Mg2Zn3Se4Te (R3m), -3.6% uniaxial strain along [1-100]
functional: PBEsol
lowest q = 0 optical phonon frequency ν_opt (minus sign if imaginary): 20.68 cm-1

ordered In0.8Ga0.2P (I-4), -4.5% strain along [100], no Poisson relaxation
functional: HSE06
lowest q = 0 optical phonon frequency ν_opt (minus sign if imaginary): 80.18 cm-1

VIr3 (Pm-3m)
functional: rVV10
lowest q = 0 optical phonon frequency ν_opt (minus sign if imaginary): 116.5 cm-1

Ba4SbBiO (I4mm)
functional: HSE06
lowest q = 0 optical phonon frequency ν_opt (minus sign if imaginary): 47.12 cm-1

Ra4BiP3H4 (R3m)
functional: r2SCAN
lowest q = 0 optical phonon frequency ν_opt (minus sign if imaginary): 32.58 cm-1

ordered Ge0.25Si0.75 (P-4m2), under biaxial strain of +0.75% in the (001) plane
functional: r2SCAN
lowest q = 0 optical phonon frequency ν_opt (minus sign if imaginary): 132.5 cm-1
lattice contribution to the thermal conductivity normal to the c axis at 300 K: 90.87 W/(m·K)
directionally averaged lattice thermal conductivity at 300 K without isotope scattering: 94.57 W/(m·K)
measured: Ge0.25Si0.75 (alloy, amorphous): thermal conductivity 0.76 W/(m K) (film, differential 3-omega)

Ba3MoO6 (C2/m)
functional: HSE06
lowest q = 0 optical phonon frequency ν_opt (minus sign if imaginary): 61.94 cm-1

ScCoFeGe2 (I-4m2), -0.75% biaxial strain in the (001) plane
functional: r2SCAN
lowest q = 0 optical phonon frequency ν_opt (minus sign if imaginary): 136.7 cm-1